Simulation summary

According to r2SCAN, BiGa2AlS6 (space group C2/c) has a r²SCAN energy gap without spin-orbit interaction of 1.86 eV.
According to r2SCAN, TlAg2AuF8 (space group P-1, #2) has a r²SCAN energy gap without spin-orbit interaction of 1.03 eV.
At the r2SCAN level, SrGeF (space group R-3m, #166) shows a r²SCAN energy gap without spin-orbit interaction of 0.73 eV.
At the r2SCAN level, Na2CO3 (space group P63/mmc) shows a r²SCAN energy gap without spin-orbit interaction of 3.98 eV.
According to r2SCAN, Ba2Ga(OH)7 (space group C2/c, #15) has a r²SCAN energy gap without spin-orbit interaction of 4.74 eV.
According to r2SCAN, Sr2Ca(AsO4)2 (space group R-3m, #166) has a r²SCAN energy gap without spin-orbit interaction of 5.04 eV.
According to r2SCAN, PbHg3F8 (space group Pm-3m) has a r²SCAN energy gap without spin-orbit interaction of 2.03 eV.
At the r2SCAN level, InGaHfCl6 (space group P312) shows a r²SCAN energy gap without spin-orbit interaction of 2.97 eV.
According to r2SCAN, C26H18F8N4O8 (space group P-1, #2) has a r²SCAN energy gap without spin-orbit interaction of 3.48 eV.
At the r2SCAN level, Cs2SiB4O9 (space group C2, #5) shows a r²SCAN energy gap without spin-orbit interaction of 5.36 eV.
At the r2SCAN level, K2CuCl3 (space group Pnma, #62) shows a r²SCAN energy gap without spin-orbit interaction of 2.69 eV.
According to r2SCAN, Br3Cl (space group P-1, #2) has a r²SCAN energy gap without spin-orbit interaction of 2.02 eV.
At the r2SCAN level, Sc2Se3 (space group R-3m, #166) shows a r²SCAN energy gap without spin-orbit interaction of 1.56 eV. In experiments on Sc2Se3 (Fddd), the band gap is 2.13 eV.
According to r2SCAN, Al3Si2O7(OH)3 (space group P-1) has a r²SCAN energy gap without spin-orbit interaction of 6.53 eV.
At the r2SCAN level, Tl5PS4Br2 (space group Amm2) shows a r²SCAN energy gap without spin-orbit interaction of 1.61 eV.
At the r2SCAN level, C15H10N2OS (space group P-1, #2) shows a r²SCAN energy gap without spin-orbit interaction of 2.24 eV.